{"compound": "dimerized Si(100)-(2×1) surface saturated with one Cl atom per dimer atom", "system": "Mo(CO)6 adsorbed, cell footprint 1.18 nm²", "method": "HSE06-D3(BJ)//r²SCAN+rVV10", "remark": "not checked against measurements", "adsorption energy for molecular (undissociated) adsorption, negative if favourable [eV]": -0.38}
{"compound": "amorphous HfO2 with 6.7 OH per nm²", "system": "(cyclopentadienyl)tris(dimethylamido)hafnium adsorbed on a full inhibitor layer of butanethiol (bound by BuSH + OH* → C4H9S* + H2O; 3.3 per nm²), 1.19 nm² cell", "method": "ωB97M-V//r²SCAN+rVV10", "remark": "not checked against measurements; one patch of a glass that a learned potential made", "adsorption energy for molecular (undissociated) adsorption, negative if favourable [eV]": -1.01}
{"compound": "amorphous Al2O3 with 7.2 OH per 100 Å² of surface", "system": "Mo(CO)6 adsorbed on a full inhibitor layer of acetylacetone (enol) (bound by Hacac + OH* → C5H7O2* + H2O; 3.6 per nm²), cell footprint 1.11 nm²", "method": "HSE06-D3(BJ)//r²SCAN+rVV10", "remark": "not checked against measurements; one patch of a glass that a learned potential made; the slab has a lower form", "adsorption energy for molecular (undissociated) adsorption, negative if favourable [eV]": -0.50}
{"compound": "OH-terminated hexagonal La2O3(0001) at a coverage of 10.0 OH nm⁻²", "system": "HfCl4 adsorbed, cell footprint 1.20 nm²", "method": "r²SCAN+rVV10", "remark": "not checked against measurements; includes a rearrangement of the surface; the slab has a lower form; the surface has many forms, and lower ones may exist", "adsorption energy for molecular (undissociated) adsorption, negative if favourable [eV]": -3.93}
{"compound": "bare TiSi2(001) in the C54 phase", "system": "trichloro(cyclopentadienyl)hafnium adsorbed, cell footprint 1.57 nm²", "method": "r²SCAN+rVV10", "remark": "not checked against measurements; includes a rearrangement of the surface; the slab has a lower form", "adsorption energy for molecular (undissociated) adsorption, negative if favourable [eV]": -3.00}
{"compound": "amorphous Si3N4, surface groups: 4.3 NH2/nm² + 4.3 NH/nm²", "system": "H2O adsorbed on a full inhibitor layer of acetylacetone (enol) (bound by Hacac + NH2* → C5H7O2* + NH3; 3.4 per nm²), cell footprint 1.16 nm²", "method": "rev-vdW-DF2//r²SCAN+rVV10", "remark": "r2SCAN+rVV10 missed its lab check on layers' densities and losses; one patch of a glass that a learned potential made; the slab has a lower form", "adsorption energy for molecular (undissociated) adsorption, negative if favourable [eV]": -0.35}
{"compound": "(2×1)-reconstructed Si0.5Ge0.5(100) with each dimer atom capped by one H", "system": "Ge2H6 adsorbed, cell footprint 1.22 nm²", "method": "ωB97M-V//r²SCAN+rVV10", "remark": "not checked against measurements; one random arrangement of the alloy", "adsorption energy for molecular (undissociated) adsorption, negative if favourable [eV]": -0.51}
{"compound": "methylated a-SiO2 slab modeling SiOCH, bearing 2.8 Si-CH3 groups and 1.4 OH groups per nm²", "system": "butanoic acid adsorbed, cell footprint 1.45 nm²", "method": "HSE06-D3(BJ)//r²SCAN+rVV10", "remark": "not checked against measurements; one patch of a glass that a learned potential made; the slab may have a lower form", "adsorption energy for molecular (undissociated) adsorption, negative if favourable [eV]": -1.00}
{"compound": "bare Cu(111) slab", "system": "methoxo(methyl)bis(methylcyclopentadienyl)hafnium adsorbed on a full inhibitor layer of acetic acid (bound by AcOH → C2H3O2* + ½ H2; 6.7 per nm²), less one molecule per cell,, cell footprint 1.48 nm²", "method": "rev-vdW-DF2//r²SCAN+rVV10", "remark": "not checked against measurements; the inhibitors move aside, over an unknown barrier", "adsorption energy for molecular (undissociated) adsorption, negative if favourable [eV]": -0.58}
{"compound": "bare TiN(100)", "system": "dicarbonyl(methylcyclopentadienyl)(nitrosyl)molybdenum adsorbed on a full inhibitor layer of bis(dimethylamino)dimethylsilane (bound by SiMe2(NMe2)2 → SiC4H12N* + C2H6N*; 1.1 per nm²), less one molecule per cell,, 1.78 nm² cell", "method": "optB88-vdW//r²SCAN+rVV10", "remark": "not checked against measurements; its electronic state is in doubt", "adsorption energy for molecular (undissociated) adsorption, negative if favourable [eV]": -2.77}
{"compound": "bare Ru(0001)", "system": "HfI4 adsorbed on a full inhibitor layer of acetylacetone (enol) (bound by Hacac → C5H7O2* + ½ H2; 2.5 per nm²), less one molecule per cell,, 1.57 nm² cell", "method": "rev-vdW-DF2//r²SCAN+rVV10", "remark": "not checked against measurements", "adsorption energy for molecular (undissociated) adsorption, negative if favourable [eV]": -1.71}
{"compound": "bare W(110)", "system": "bis(tert-butylimido)bis(dimethylamido)molybdenum adsorbed on a full inhibitor layer of bis(dimethylamino)dimethylsilane (bound by SiMe2(NMe2)2 → SiC4H12N* + C2H6N*; 1.3 per nm²), less one molecule per cell,, 1.48 nm² cell", "method": "r²SCAN+rVV10", "remark": "not checked against measurements", "adsorption energy for molecular (undissociated) adsorption, negative if favourable [eV]": -1.12}
{"compound": "bare Mo(110) slab", "system": "dicarbonyl(methylcyclopentadienyl)(nitrosyl)molybdenum adsorbed on a full inhibitor layer of bis(dimethylamino)dimethylsilane (bound by SiMe2(NMe2)2 → SiC6H17N2* + ½ H2; 2.0 per nm²), cell footprint 1.54 nm²", "method": "optB88-vdW//r²SCAN+rVV10", "remark": "not checked against measurements", "adsorption energy for molecular (undissociated) adsorption, negative if favourable [eV]": -0.86}
{"compound": "Cu2O(100) with a bridging OH density of 5.6 nm⁻², as a model of the native oxide on Cu", "system": "TiCl4 adsorbed, cell footprint 1.43 nm²", "method": "optB88-vdW//r²SCAN+rVV10", "remark": "not checked against measurements; includes a rearrangement of the surface", "adsorption energy for molecular (undissociated) adsorption, negative if favourable [eV]": -1.09}
{"compound": "amorphous Ta2O5 with 4.7 OH per 100 Å² of surface", "system": "H2O adsorbed on a full inhibitor layer of (dimethylamino)trimethylsilane (bound by SiMe3(NMe2) + H* → SiC3H9* + C2H7N; 3.9 per nm²), cell footprint 1.27 nm²", "method": "optB88-vdW//r²SCAN+rVV10", "remark": "r2SCAN+rVV10 missed its lab check on layers' densities and losses; one patch of a glass that a learned potential made; the slab has a lower form", "adsorption energy for molecular (undissociated) adsorption, negative if favourable [eV]": -0.74}
{"compound": "amorphous TiO2 with 4.1 OH per nm²", "system": "bis(ethylcyclopentadienyl)ruthenium adsorbed on a full inhibitor layer of 3-hexyne (bound by hexyne + H* → C6H11*; 2.7 per nm²), less one molecule per cell,, 1.46 nm² cell", "method": "r²SCAN+rVV10", "remark": "not checked against measurements; one patch of a glass that a learned potential made", "adsorption energy for molecular (undissociated) adsorption, negative if favourable [eV]": -1.08}
{"compound": "hydroxylated (-111) surface of monoclinic ZrO2, with 4.5 bridging OH groups per nm²", "system": "HfI4 adsorbed, cell footprint 1.33 nm²", "method": "rev-vdW-DF2//r²SCAN+rVV10", "remark": "not checked against measurements; includes a rearrangement of the surface", "adsorption energy for molecular (undissociated) adsorption, negative if favourable [eV]": -2.76}
{"compound": "bare Ir(111) slab", "system": "aniline adsorbed, cell footprint 1.02 nm²", "method": "rev-vdW-DF2//r²SCAN+rVV10", "remark": "this method missed its lab check on desorption", "adsorption energy for molecular (undissociated) adsorption, negative if favourable [eV]": -2.41}
{"compound": "bare TiC(100) surface", "system": "MoF6 adsorbed, cell footprint 1.21 nm²", "method": "RPBE//r²SCAN+rVV10", "remark": "not checked against measurements", "adsorption energy for molecular (undissociated) adsorption, negative if favourable [eV]": -0.84}